Calculated properties

Calculations on As on Si's site next to Zn on Si's site in diamond cubic Si (Fd-3m) (charge 0, spin 1/2, about Cs symmetry, nucleus: Si with 4 Si at 2.36 to 2.37 Å, 3.83 Å from the atom with the most spin, mean of 2 alike) with HSE06 (remark: the isotropic part lacks core polarization) yield a ²⁹Si HFC A_xx (principal value of smallest magnitude) of -7.23 MHz, a ²⁹Si principal hyperfine coupling constant (intermediate in magnitude) of -7.82 MHz and a ²⁹Si principal hyperfine coupling constant of largest magnitude of -21.3 MHz.
With HSE06, we obtain for a Ti_i center in 4H-SiC (4H polytype, charge +2, spin 1, about C3v symmetry, nucleus: Si with 4 C at 1.88 Å, 3.95 Å from the atom with the most spin, mean of 3 alike) (remark: the isotropic part lacks core polarization) a ²⁹Si HFC A_xx (principal value of smallest magnitude) of 4.56 MHz, a ²⁹Si principal hyperfine coupling constant (intermediate in magnitude) of 4.66 MHz and a ²⁹Si principal hyperfine coupling constant of largest magnitude of 5.21 MHz.
Calculations on the v_Si–v_N pair in Si2N2O (No. 36) (charge 0, spin 1/2, about C1 symmetry, nucleus: Si with 1 O at 1.62 Å and 3 N at 1.72 to 1.74 Å, 4.26 Å from the atom with the most spin) with HSE06 (remark: the isotropic part lacks core polarization) yield a ²⁹Si HFC A_xx (principal value of smallest magnitude) of 1.43 MHz, a ²⁹Si principal hyperfine coupling constant (intermediate in magnitude) of 1.84 MHz and a ²⁹Si principal hyperfine coupling constant of largest magnitude of 2.00 MHz.
With HSE06, we obtain for the O_i–v_Si pair in beta-Si3N4 (charge -3, spin 1/2, about Cs symmetry, nucleus: Si with 4 N at 1.73 to 1.75 Å, 2.86 Å from the atom with the most spin) (remark: the isotropic part lacks core polarization) a ²⁹Si HFC A_xx (principal value of smallest magnitude) of -0.46 MHz, a ²⁹Si principal hyperfine coupling constant (intermediate in magnitude) of 1.43 MHz and a ²⁹Si principal hyperfine coupling constant of largest magnitude of 1.67 MHz.
Calculations on an As_Si center in low quartz (SiO2) (charge 0, spin 1/2, about C2 symmetry, nucleus: Si with 4 O at 1.61 to 1.63 Å, 3.13 Å from the atom with the most spin, mean of 2 alike) with HSE06 (remark: this charge is never the stable one; the isotropic part lacks core polarization) yield a ²⁹Si HFC A_xx (principal value of smallest magnitude) of -0.11 MHz, a ²⁹Si principal hyperfine coupling constant (intermediate in magnitude) of 0.33 MHz and a ²⁹Si principal hyperfine coupling constant of largest magnitude of 0.96 MHz.
With HSE06, we obtain for the v_Si–v_Ge pair in zinc blende SiGe (No. 216) (an ordered alloy, charge -3, spin 1/2, about C1 symmetry, nucleus: Si with 3 Ge at 2.41 to 2.51 Å, 4.28 Å from the atom with the most spin) (remark: sensitive to the k-mesh; rough, as it's sensitive to the k-mesh; the isotropic part lacks core polarization) a ²⁹Si HFC A_xx (principal value of smallest magnitude) of -69.1 MHz, a ²⁹Si principal hyperfine coupling constant (intermediate in magnitude) of -69.5 MHz and a ²⁹Si principal hyperfine coupling constant of largest magnitude of -86.3 MHz.